Computed values

Calculations on the PtTe/BP (001) contact with r²SCAN with HSE06 band edges (remark: this method failed its lab check) yield an electron barrier of 1.28 eV and a hole barrier of 0.67 eV.

Calculations on a W (111) (Im-3m) contact on trigonal MgAl2C2 (0001) with r²SCAN+rVV10 with HSE06 band edges (remark: this method failed a lab check: a barrier's change between two metals on one substrate) yield an electron barrier of 0.95 eV and a hole barrier of 1.57 eV.

Calculations on LaPt5 on Ge(111) with r²SCAN with HSE06 band edges (remark: this method failed its lab check) yield an electron barrier of 0.66 eV and a hole barrier of 0.00 eV.

Calculations on the CaBi2/AlGaN2 (10-10) contact with r²SCAN with HSE06 band edges (remark: this method failed its lab check) yield an electron barrier of 1.52 eV and a hole barrier of 2.66 eV.

With r²SCAN+rVV10 with HSE06 band edges, we obtain for a cubic Ta (110) contact on tetragonal CdGeAs2 (110) (remark: this method failed a lab check: a barrier's change between two metals on one substrate) an electron barrier of -0.22 eV and a hole barrier of 0.67 eV.

With r²SCAN+rVV10 with HSE06 band edges, we obtain for SnS2 monolayer contacted by Sn (101) (remark: this method failed a lab check: a barrier's change between two contacts, against spectra) an electron barrier of 0.199 eV and a hole barrier of 2.265 eV.

Calculations on the Zr2Si/Si (110) contact, with Se segregated at the interface with r²SCAN with HSE06 band edges (remark: this method failed its lab check) yield an electron barrier of 0.31 eV and a hole barrier of 0.81 eV.

Calculations on Ca (111) on YVO4 (100) with r²SCAN+rVV10 with HSE06 band edges yield an electron barrier of 0.08 eV.

Calculations on amorphous Sm0.6Ti0.4O1.7/GaN with r²SCAN with hybrid band edges (remark: a learned potential made the glass; this method failed a lab check: barrier for electrons; 4f levels left out) yield an electron barrier of 1.175 eV.

With r²SCAN with HSE06 band edges, we obtain for the MoSi2/Si (100) contact, with As segregated at the interface (remark: this method failed its lab check) an electron barrier of 0.47 eV and a hole barrier of 0.65 eV.

Calculations on a tetragonal NbAs (101) contact on cubic HfO2 (111) with r²SCAN+rVV10 with HSE06 band edges (remark: this method failed a lab check: a barrier's change between two metals on one substrate) yield an electron barrier of 1.73 eV and a hole barrier of 3.70 eV.

Calculations on RhGa on diamond(001) with r²SCAN with HSE06 band edges (remark: this method failed its lab check) yield an electron barrier of 4.57 eV and a hole barrier of 0.73 eV.

With r²SCAN+rVV10 with HSE06 band edges, we obtain for a rhombohedral Y2C (10-14) contact on cubic La2Hf2O7 (110) (remark: this method failed a lab check: a barrier's change between two metals on one substrate) an electron barrier of 1.44 eV and a hole barrier of 4.46 eV.

With r²SCAN+rVV10 with HSE06 band edges, we obtain for Pm-3m AuZn(110) on Cmc21 Zn2PN3(100) (remark: this method failed a lab check: a barrier's change between two metals on one substrate) an electron barrier of 2.26 eV and a hole barrier of 1.95 eV.

With r²SCAN with HSE06 band edges, we obtain for In on Ge(110) an electron barrier of 0.70 eV and a hole barrier of -0.05 eV. Experiment gives In on Ge a Schottky barrier for electrons of 0.64 eV (300 K, n-type; average where reported values spread).

With r²SCAN with HSE06 band edges, we obtain for the NbB2/diamond (111) contact (remark: this method failed its lab check) an electron barrier of 4.09 eV and a hole barrier of 1.21 eV.

With r²SCAN+rVV10 with HSE06 band edges, we obtain for a cubic LiGa (100) contact on hexagonal MoTe2 (0001) (remark: this method failed a lab check: a barrier's change between two metals on one substrate) an electron barrier of 0.31 eV and a hole barrier of 0.89 eV.

With r²SCAN with hybrid band edges, we obtain for amorphous SrO/Si (remark: a learned potential made the glass; this method failed its lab check) an electron barrier of 0.735 eV and a hole barrier of 2.273 eV.

With r²SCAN+rVV10 with HSE06 band edges, we obtain for a trigonal PtSe2 (0001) contact on cubic CeO2 (111) (remark: this method failed a lab check: a barrier's change between two metals on one substrate) an electron barrier of 1.42 eV and a hole barrier of 2.06 eV.

Calculations on F interstitial at the interface between Ti3SiC2(0001) and 4H-SiC(0001) (areal density 3.05 × 10¹⁴ cm⁻²) with HSE06 (remark: the cell has a built-in field; a lone dopant may differ; an idealized interface; the same calculation in r2SCAN failed its lab check on Si and Ge) yield an electron barrier of 0.67 eV and a hole barrier of 2.46 eV.

Calculations on the ScAg4/3C-SiC (110) contact with r²SCAN with HSE06 band edges (remark: this method failed its lab check) yield an electron barrier of 0.67 eV and a hole barrier of 1.55 eV.

Calculations on P63/mmc AuSn(10-10) on P21/c La2SiO5(010) with r²SCAN+rVV10 with HSE06 band edges (remark: this method failed a lab check: a barrier's change between two metals on one substrate) yield an electron barrier of 2.48 eV and a hole barrier of 3.77 eV.

Calculations on a tetragonal Ti5Se4 (110) contact on hexagonal MoS2 (0001) with r²SCAN+rVV10 with HSE06 band edges (remark: this method failed a lab check: a barrier's change between two metals on one substrate) yield an electron barrier of 0.29 eV and a hole barrier of 1.16 eV.

With r²SCAN with HSE06 band edges, we obtain for the ErSi/In2AsP (110) contact (remark: this method failed a lab check: a barrier's change between two contacts on one III–V crystal; this method failed a lab check: a barrier's change between two nitrides or other such compounds on Si or Ge; 4f levels left out) an electron barrier of -0.46 eV and a hole barrier of 1.21 eV.